{"formula": "InSb3Se6", "sg": "P21/m", "case": "(001) surface", "xc": "r²SCAN+rVV10", "surface energy [J/m2]": 0.21}
{"formula": "scandium indium sulfide (Sc3InS)", "sg": "Pnma, #62", "case": "(011) surface plane", "xc": "r²SCAN+rVV10", "surface energy [J/m2]": 1.49}